Simulation summary

Compound, Case, Theory, Remark, Result
amorphous Ga-Zn-O with Ga:Zn = 1:1, "Ga atom (bonded to 4 O at 1.79 to 1.87 Å), melt-quench model no. 5, without defects", r²SCAN with semicore states, such values missed their lab check; a learned potential made the glass, ⁷¹Ga quadrupole coupling C_Q (eQV_zz/h) -21.5 MHz
amorphous Ga-Zn-O with Ga:Zn = 1:2, "Ga atom (bonded to 4 O; 2.39 Å from the defect) at interstitial H (charge -1; as a hydroxyl; nearest metals Ga at 2.4 Å, Ga at 2.5 Å, Zn at 2.8 Å, Ga at 2.8 Å and Zn at 3.3 Å)", r²SCAN, "such values missed their lab check; a learned potential made the glass; it may ionize in a larger cell; metals trap two of the electrons, and in HSE06 such forms are almost never as stable as charge +1; includes a lasting rearrangement of the glass", ⁷¹Ga quadrupole coupling C_Q (eQV_zz/h) -12.5 MHz; EFG asymmetry parameter η 0.70
"amorphous mixed oxide of indium, gallium and zinc in the atomic proportions 3:2:1", "Ga atom (bonded to 4 O; 2.95 Å from the defect) (the higher in coupling of 2 such) at an O vacancy (charge +2; the missing O was bonded to 1 In and 2 Ga; nearest metals Ga at 1.7 Å, In at 2.3 Å, Ga at 2.9 Å, Ga at 3.0 Å and In at 3.5 Å)", r²SCAN, such values missed their lab check; a learned potential made the glass, ⁷¹Ga quadrupole coupling C_Q (eQV_zz/h) 20.1 MHz; EFG asymmetry parameter η 0.50
amorphous Ga-Zn-O with Ga:Zn = 2:1, "Ga atom (bonded to 5 O at 1.87 to 2.00 Å), melt-quench model no. 5, without defects", r²SCAN with semicore states, such values missed their lab check; a learned potential made the glass, ⁷¹Ga quadrupole coupling C_Q (eQV_zz/h) 19.6 MHz
amorphous Ga-Zn-O with Ga:Zn = 5:1, "Ga atom (bonded to 4 O; 3.88 Å from the defect) at an O vacancy holding one H (charge +1; as H on metal; the missing O was bonded to 2 Ga and 1 Zn; nearest metals Ga at 1.7 Å, Zn at 2.0 Å, Ga at 2.5 Å, Ga at 2.8 Å and Ga at 3.2 Å)", HSE06 on r²SCAN geometries, such values missed their lab check; a learned potential made the glass, ⁷¹Ga quadrupole coupling C_Q (eQV_zz/h) -22.5 MHz
"amorphous mixed oxide of indium, gallium and zinc in the atomic proportions 1:1:2", "Ga atom (with a share of the trapped electrons; neighbours O at 1.85, 1.90 and 1.92 Å; nearest metal Zn at 2.57 Å; 1.43 Å from the defect) at an O vacancy (charge 0; the missing O was bonded to 1 Ga and 3 Zn; nearest metals Ga at 1.4 Å, Zn at 1.7 Å, Zn at 1.7 Å, Zn at 2.3 Å and Zn at 3.3 Å)", HSE06 on r²SCAN geometries, such values missed their lab check; a learned potential made the glass, ⁷¹Ga quadrupole coupling C_Q (eQV_zz/h) -16.0 MHz; EFG asymmetry parameter η 0.52
"amorphous mixed oxide of indium, gallium and zinc in the atomic proportions 1:4:1", "Ga atom (bonded to 4 O; 3.21 Å from the defect) at an O vacancy (charge +2; the missing O was bonded to 1 Ga and 2 Zn; nearest metals Ga at 2.2 Å, Zn at 2.4 Å, Zn at 2.6 Å, Ga at 3.2 Å and Ga at 3.5 Å)", r²SCAN, such values missed their lab check; a learned potential made the glass; includes a lasting rearrangement of the glass, ⁷¹Ga quadrupole coupling C_Q (eQV_zz/h) -15.0 MHz; EFG asymmetry parameter η 0.72
am-Ga2O3, "Ga atom (bonded to 5 O; 2.00 Å from the defect) at an O vacancy (charge 0; the missing O was bonded to 4 Ga; nearest metals Ga at 2.0 Å, Ga at 2.1 Å, Ga at 2.3 Å, Ga at 2.3 Å and Ga at 3.1 Å)", LAK on r²SCAN geometries, "such values missed their lab check; a learned potential made the glass; the sign means little, as η is near 1", ⁷¹Ga quadrupole coupling C_Q (eQV_zz/h) 19.3 MHz
amorphous In-Ga-O with In:Ga = 2:1, "Ga atom (bonded to 5 O; 3.78 Å from the defect) at an O vacancy (charge +2; the missing O was bonded to 2 In and 1 Ga; nearest metals Ga at 2.6 Å, In at 2.6 Å, In at 2.8 Å, In at 3.2 Å and In at 3.4 Å)", HSE06 on r²SCAN geometries, such values missed their lab check; a learned potential made the glass; includes a lasting rearrangement of the glass, ⁷¹Ga quadrupole coupling C_Q (eQV_zz/h) 21.6 MHz
amorphous In-Ga-Zn oxide (In:Ga:Zn = 1:2:1), "Ga atom (with a share of the trapped electrons; neighbours O at 1.85, 1.88 and 1.89 Å; nearest metal Ga at 2.47 Å; 1.59 Å from the defect) at an O vacancy (charge 0; the missing O was bonded to 1 In and 2 Ga; nearest metals Ga at 1.6 Å, Ga at 1.6 Å, In at 2.9 Å, Ga at 3.1 Å and Zn at 3.1 Å)", r²SCAN, such values missed their lab check; a learned potential made the glass, ⁷¹Ga quadrupole coupling C_Q (eQV_zz/h) -15.2 MHz; EFG asymmetry parameter η 0.19
"amorphous mixed oxide of indium, gallium and zinc in the atomic proportions 3:1:1", "Ga atom (with a share of the trapped electrons; neighbours O at 1.87, 1.87 and 1.93 Å; nearest metal In at 2.65 Å; 3.41 Å from the defect) at interstitial H (charge -1; as a hydroxyl; nearest metals Ga at 2.4 Å, In at 2.5 Å, In at 2.6 Å, Ga at 2.9 Å and In at 3.1 Å)", LAK on r²SCAN geometries, "such values missed their lab check; a learned potential made the glass; it may ionize in a larger cell; metals trap two of the electrons, and in HSE06 such forms are almost never as stable as charge +1; includes a lasting rearrangement of the glass; the sign means little, as η is near 1", ⁷¹Ga quadrupole coupling C_Q (eQV_zz/h) 14.7 MHz; EFG asymmetry parameter η 0.90
amorphous In-Ga-O with In:Ga = 1:2, "Ga atom (bonded to 6 O; 3.86 Å from the defect) at an O vacancy (charge 0; the missing O was bonded to 2 In and 1 Ga; nearest metals In at 1.6 Å, Ga at 1.8 Å, In at 2.7 Å, Ga at 3.0 Å and Ga at 3.3 Å)", HSE06 on r²SCAN geometries, such values missed their lab check; a learned potential made the glass, ⁷¹Ga quadrupole coupling C_Q (eQV_zz/h) 15.2 MHz
amorphous In-Ga-O with In:Ga = 1:5, "Ga atom (bonded to 4 O; 3.88 Å from the defect) at interstitial H (charge -1; as H on metal; nearest metals Ga at 1.6 Å, Ga at 2.9 Å, In at 3.4 Å, In at 3.4 Å and Ga at 3.5 Å)", r²SCAN, such values missed their lab check; a learned potential made the glass; usually not the lowest form at this charge, ⁷¹Ga quadrupole coupling C_Q (eQV_zz/h) -16.2 MHz; EFG asymmetry parameter η 0.43
"amorphous mixed oxide of indium, gallium and zinc in the atomic proportions 2:3:1", "Ga atom (bonded to 4 O at 1.83 to 1.90 Å), melt-quench model no. 5, without defects", LAK on r²SCAN geometries, such values missed their lab check; a learned potential made the glass, ⁷¹Ga quadrupole coupling C_Q (eQV_zz/h) 11.0 MHz
amorphous In-Ga-Zn oxide (In:Ga:Zn = 1:3:2), "Ga atom (bonded to 5 O; 2.34 Å from the defect) at interstitial H (charge +1; as a hydroxyl; nearest metals Ga at 2.3 Å, Ga at 2.4 Å, Zn at 2.5 Å, Zn at 2.9 Å and Ga at 3.1 Å)", r²SCAN, such values missed their lab check; a learned potential made the glass; includes a lasting rearrangement of the glass, ⁷¹Ga quadrupole coupling C_Q (eQV_zz/h) 12.0 MHz; EFG asymmetry parameter η 0.28
amorphous In-Ga-O with In:Ga = 1:1, "Ga atom (bonded to 4 O; 2.77 Å from the defect) at an O vacancy holding one H (charge +1; as H on metal; the missing O was bonded to 1 In and 2 Ga; nearest metals Ga at 1.9 Å, In at 2.2 Å, Ga at 2.4 Å, Ga at 2.9 Å and Ga at 3.5 Å)", r²SCAN, such values missed their lab check; a learned potential made the glass, ⁷¹Ga quadrupole coupling C_Q (eQV_zz/h) -6.7 MHz; EFG asymmetry parameter η 0.88
amorphous In-Ga oxide (In:Ga = 3:1), "Ga atom (neighbours O at 1.91, 1.94, 2.01 and 2.11 Å; H at 1.60 Å; nearest metal Ga at 3.11 Å; 1.6 Å from the defect) at interstitial H (charge -1; as H on metal; nearest metals Ga at 1.6 Å, Ga at 2.9 Å, In at 2.9 Å, In at 3.0 Å and Ga at 3.2 Å)", HSE06 on r²SCAN geometries, such values missed their lab check; a learned potential made the glass; usually not the lowest form at this charge, ⁷¹Ga quadrupole coupling C_Q (eQV_zz/h) 17.8 MHz; EFG asymmetry parameter η 0.21
amorphous In-Ga-Zn oxide (In:Ga:Zn = 3:1:2), "Ga atom (bonded to 5 O; 2.44 Å from the defect) at interstitial H (charge -1; as a hydroxyl; nearest metals Ga at 2.4 Å, Ga at 2.5 Å, In at 2.6 Å, In at 2.7 Å and Zn at 3.2 Å)", HSE06 on r²SCAN geometries, "such values missed their lab check; a learned potential made the glass; it may ionize in a larger cell; metals trap two of the electrons, and in HSE06 such forms are almost never as stable as charge +1", ⁷¹Ga quadrupole coupling C_Q (eQV_zz/h) 9.0 MHz
"amorphous mixed oxide of indium, gallium and zinc in the atomic proportions 5:1:3", "Ga atom (neighbours O at 1.84, 1.89, 1.93 and 2.20 Å; H at 1.63 Å; nearest metal Zn at 2.89 Å; 1.63 Å from the defect) at an O vacancy holding two H (charge 0; as two H on metals; the missing O was bonded to 2 In, 1 Ga and 1 Zn; nearest metals Zn at 2.1 Å, Ga at 2.1 Å, In at 2.2 Å, In at 2.3 Å and In at 3.4 Å)", r²SCAN, such values missed their lab check; a learned potential made the glass, ⁷¹Ga quadrupole coupling C_Q (eQV_zz/h) 11.1 MHz; EFG asymmetry parameter η 0.42
amorphous In-Ga-Zn oxide (In:Ga:Zn = 1:3:6), "Ga atom (bonded to 4 O at 1.83 to 1.86 Å), defect-free, quenched sample 8", LAK on r²SCAN geometries, such values missed their lab check; a learned potential made the glass, ⁷¹Ga quadrupole coupling C_Q (eQV_zz/h) -7.2 MHz
"amorphous mixed oxide of indium, gallium and zinc in the atomic proportions 2:1:2", "Ga atom (bonded to 4 O at 1.85 to 1.92 Å), melt-quench model no. 7, without defects", r²SCAN with semicore states, such values missed their lab check; a learned potential made the glass, ⁷¹Ga quadrupole coupling C_Q (eQV_zz/h) 9.6 MHz
amorphous Ga-Zn-O with Ga:Zn = 1:5, "Ga atom (bonded to 4 O; 3.70 Å from the defect) at an O vacancy holding two H (charge 0; as two H on metals; the missing O was bonded to 4 Zn; nearest metals Zn at 1.6 Å, Zn at 2.1 Å, Zn at 2.1 Å, Zn at 2.7 Å and Zn at 3.5 Å)", r²SCAN, such values missed their lab check; a learned potential made the glass; includes a lasting rearrangement of the glass, ⁷¹Ga quadrupole coupling C_Q (eQV_zz/h) 8.5 MHz; EFG asymmetry parameter η 0.66